Calculated properties

Crystal	Space group	System	Theory	Average outward displacement of the defect's nearest neighbors [Å]	Maximum host-atom displacement [Å]
Li2TaNbO6	R3	neutral Ta vacancy, 40-atom cell	GGA-PBEsol	0.301	0.635
CrSeTe	P3m1	neutral Se on the Te site, 27-site supercell	rev-vdW-DF2	-0.086	0.094
CuPt-ordered In0.5Al0.5P	R3m	neutral P on the In site, 28-site supercell	GGA-PBEsol	-0.097	0.229
θ-TaN	P-6m2	neutral Ta vacancy, 36-atom cell	GGA-PBEsol	0.101	0.151
WTiMo2Te8	P3m1	neutral Te vacancy (site 8 of 8), 36-atom cell	rev-vdW-DF2	0.476	1.758
Ga2AlN3	P3m1	neutral Al on the Ga site (site 3 of 4), 36-site supercell	GGA-PBE	-0.054	0.061
ordered ScIn0.5Ga0.5O3	R3	neutral In on the Ga site, 40-site supercell	GGA-PBEsol	0.120	0.149
NaLiNb2O6	R3	neutral Na-on-Li antisite, 40-atom cell	GGA-PBE	0.075	0.123
NaPt2Se3	P63mc	neutral Pt vacancy (4-fold site), 24-atom cell	GGA-PBEsol	0.147	1.034
MgCd2ZnSe4	I-4	neutral Cd vacancy (site 2 of 2), 32-atom cell	GGA-PBE	-0.033	0.079
B1 gallium mononitride	-	neutral N vacancy, 32-site supercell	GGA-PBE	0.028	0.028
WZrSb2Cl2	P-6m2	neutral W-on-Sb antisite, 24-atom cell	rev-vdW-DF2	-0.165	0.169
SnPtS2Se2	P3m1	neutral Sn on the S site (site 1 of 2), 24-site supercell	PBE+D3(BJ)	0.046	0.154
ordered Sr0.6Ca0.4O	C2/m	neutral O vacancy (next to 1 Ca and 5 Sr), 30-site supercell	DFT-LDA	0.056	0.095
Sn2GeSeTe2	P3m1	neutral Ge on the Sn site (next to 6 Te), 24-site supercell	r2SCAN meta-GGA	-0.065	0.091
rutile germanium oxide	P42/mnm	neutral Ge vacancy, 24-site supercell	DFT-LDA	0.067	0.089
B20 AuBe	-	neutral Au vacancy, 32-site supercell	r2SCAN meta-GGA	-0.006	0.156
CdZn2Te3	P3m1	neutral Zn vacancy (site 2 of 2), 24-site supercell	GGA-PBE	-0.126	0.322
dyscrasite (Ag3Sb)	Pmm2	neutral Ag vacancy (site 3 of 3), 32-site supercell	GGA-PBE	-0.018	0.165
GeHf3O8	P-4m2	neutral Ge on the Hf site (site 1 of 2), 24-site supercell	GGA-PBEsol	-0.165	0.166
InGa3P2As2	Pmm2	neutral P vacancy (next to 2 Ga and 2 In), under +1% of biaxial strain in the (001) plane ({001} on the underlying tetragonal axes), 32-atom cell	GGA-PBEsol	-0.179	0.513
δ-tungsten mononitride	P-6m2	neutral W vacancy, 36-site supercell	GGA-PBEsol	0.043	0.142
BaMg2Zn2Si3	P-4m2	neutral Zn vacancy, 32-site supercell	GGA-PBEsol	0.073	0.178
TiNiSi2	P4/mmm	neutral Ni-on-Si antisite, 32-atom cell	GGA-PBE	-0.033	0.207